DFT results

formula, space group, system, method, result
RuPtP4, P21, -, r2SCAN+rVV10, heat of formation -0.67 eV/atom
Ag2InAs, P21, -, r2SCAN+rVV10, average volume per atom 22.4 Å^3/atom
Sc16MgIrGa6Al8, Fm-3m, -, DFT-PBEsol, heat of formation -0.54 eV/atom
CdGaAlS4, I-4, "gap: G0W0, wavelength: 589, thickness: 500", "r2SCAN with independent particles and G0W0's gap, at 589 nm", n at 589 nm (for ħω < direct E_g) 2.24; birefringence Δn at 589 nm for a photon energy below the direct gap 0.010
Zn2ScAlS5, R3m, -, DFT-HSE06, theoretical E_g 2.76 eV
BrF5, Cmc21, -, "diffusion Monte Carlo on cohesion (with LDA's fixed nodes, against r2SCAN+rVV10)", DMC correction to the cohesive energy -0.31 eV/atom
Mn2Ni3Si3, P21/m, -, DFT-r2SCAN, heat of formation -0.46 eV/atom
ScVCoB6, Pbam, -, DFT-r2SCAN, heat of formation -0.70 eV/atom